Simulation summary

Formula & Symmetry & Functional & Result \\
\hline
C4H18Ca2Cl4O8 & P21/c & r2SCAN+rVV10 shifted to the HSE06 gap & n at 589 nm along the indicatrix axis 24° from the crystallographic c axis 1.58; RI at 589 nm (along b) 1.61; real part of the refractive index at 589 nm with the electric field 20° off the a axis 1.62 \\
DyNaFr$_{2}$Br$_{6}$ & Fm$\bar{3}$m, no. 225 & r2SCAN+rVV10 shifted to the HSE06 gap & photon energy hν at the 10 per micron onset of direct absorption 5.87 eV; coefficient of direct absorption for 589 nm light 0.00 per μm; ideal PCE at 0.5 μm absorber thickness (direct transitions only) 0.0 % \\
Ga$_{2}$RhNiCo$_{2}$Mn$_{2}$ & P$\bar{4}$m2, no. 115 & r2SCAN & size of the Ni NMR quadrupolar coupling C$_{Q}$ 0.482 MHz; frequency of the uppermost Ni NQR line 0.241 MHz; V$_{zz}$ at the Rh nucleus -0.31 ×10²¹ V/m²; EFG asymmetry parameter η at the Rh site 0.00; V$_{zz}$ at the Ga nucleus 1.85 ×10²¹ V/m²; EFG asymmetry parameter η at the Ga site 0.77 \\
Zn$_{4}$LaCa$_{3}$ & P4/mmm, no. 123 & r2SCAN & B$_{0}$ 40 GPa \\
Mn4FeRh5 & P4/mmm & r2SCAN & elastic shear modulus 92.3 GPa; E 238 GPa; lateral contraction ratio ν 0.29; crystallographic density D$_{x}$ 9.51 g/cm³; hydrostatic bulk modulus 190 GPa; universal anisotropic index 0.15 \\
C$_{15}$H$_{22}$N$_{2}$ & P2$_{1}$, no. 4 & HSE06 & theoretical band gap E$_{g}$ 3.6 eV \\
Mo$_{15}$In$_{2}$Se$_{19}$ & R$\bar{3}$c, no. 167 & r2SCAN & interband imaginary permittivity ε″ at 0.5 eV 24; interband imaginary permittivity ε″ at 0.75 eV 12; interband imaginary permittivity ε″ at 1 eV 5.4; interband imaginary permittivity ε″ at 1.25 eV 5.1; interband imaginary permittivity ε″ at 1.5 eV 5.8; interband imaginary permittivity ε″ at 2 eV 8.7 \\
Cr2Pd9Sn & P4/mmm & r2SCAN & B$_{0}$ 168 GPa \\
Mo$_{3}$Zn$_{2}$Ag$_{2}$O$_{12}$ & P1, no. 1 & r2SCAN & electron m* at 2° relative to [101] 2.3 m_e; electron m* at 28° relative to [10$\bar{1}$] 6.1 m_e; m$_{e}$* at 19° from the (010) plane normal 20 m_e \\
Pt$_{6}$PdSc & P4/mmm, no. 123 & r2SCAN & D(E$_{F}$) with spin-orbit interaction 1.07 per eV per atom \\
RhCa$_{2}$N$_{2}$ & I4/mmm, no. 139 & r2SCAN & V$_{zz}$ at the N nucleus -4.67 ×10²¹ V/m²; EFG asymmetry parameter η at the N site 0.00; size of the N NMR quadrupolar coupling C$_{Q}$ 2.31 MHz; frequency of the uppermost N NQR line 1.73 MHz \\
Zn$_{6}$Cu$_{5}$Ni & Cmmm, no. 65 & r2SCAN & worst-axis ρ$_{0λ}$ 8.66 ×10⁻¹⁶ Ω m² \\